Within r2SCAN+rVV10, rhombohedral ScYBa3S6 (R-3c, rhombohedral) is found to have a mean Bader basin volume (Ba) of 26.3 Å³, a mean Bader basin volume (Y) of 15.4 Å³, a mean Bader basin volume (Sc) of 9.9 Å³ and a mean Bader basin volume (S) of 30.9 Å³. Within DFT (r2SCAN), orthorhombic BiMg2O6As (Cmcm, orthorhombic) is found to have an energy above hull of 12 meV/atom, a cohesive energy of 4.64 eV/atom, a density of 5.44 g/cm³ and a formation energy with spin-orbit coupling of -2.036 eV/atom. monoclinic BaB2O5H2 (P2/c, monoclinic) was studied in DFT (r2SCAN), where its mean electron mass equals 0.57 m_e. LaAu3Sn2 (Immm) was studied in DFT (r2SCAN), where its width of hyperbolic range equals 0.00 eV and its mean interband ε2 from 800 to 2500 nm equals 48. cubic Ga12NiEr4 (Im-3m, cubic) was studied in DFT (r2SCAN), where its bulk modulus equals 89 GPa. Within DFT (r2SCAN), trigonal Mn2EuP2 (P-3m1, trigonal) is found to have a shear modulus of 49.6 GPa, a Young's modulus of 117 GPa, a Poisson ratio of 0.18, a density of 5.40 g/cm³, a hydrostatic bulk modulus of 60.7 GPa and a universal anisotropy index of 0.25. tetragonal ZnPdTi (I4mm, tetragonal) was studied in DFT (r2SCAN), where its unscreened plasma energy of free electrons equals 2.66 eV, its least unscreened plasma energy over polarisations equals 1.93 eV, its lowest plasmon equals 12.65 eV, its sunlight absorbed by an opaque piece equals 48 %, its daylight through a 10 nm film equals 28 % and its width of hyperbolic range equals 0.01 eV. ZnMn2O4 (Cm) was studied in r2SCAN+U, where its energy above hull equals 49 meV/atom and its density equals 5.26 g/cm³. In the lab, ZnMn2O4 (hetaerolite, I41/amd) shows a density of 5.2 g/cm³.